HfTe2 in P-3m1 by vdW-DF-cx -> density 8.29 g cm⁻³, E_compound − E_competing phases -81 meV/atom, DOS at E_F 0.30 per eV per atom
Pt2GaSb in Pmn21 by r²SCAN+rVV10 -> density 13.58 g cm⁻³, E_coh per atom 5.06 eV/atom, DOS at E_F 0.24 per eV per atom